DFT results

Crystal & Space group & Case & Method & Remark & Computed E$_{g}$^dir [eV] \\
\hline
InGa$_{3}$P$_{3}$As & Cm & - & PBEsol & - & 0.926 \\
NaOH & Pbcm & +1.5% biaxial strain in the (010) plane & LDA & doubtful: it relaxed to a cell whose proportions differ from the given one's by over 8% & 3.684 \\